Calculations on heavily Sn-doped InAlP$_2$ (P-4m2) with 6.25% substitution on the Al sublattice (6.8×10²⁰ cm⁻³) (ordered alloy, periodically repeated neutral dopants, lattice constants fixed at the undoped r2SCAN values, no SOC) with TASK on r²SCAN geometries (remark: not checked against measurements) yield a computed mean energy of the minority-spin Sn s level in the gap (above the valence band edge) of 2.50 eV, a computed bottom of the minority-spin Sn s level in the gap (above the valence band edge) of 2.39 eV, a computed top of the minority-spin Sn s level in the gap (above the valence band edge) of 2.58 eV, a filling of the minority-spin Sn s level in the gap of 0.0 % and a share on Sn of the minority-spin Sn s level in the gap of 29 %.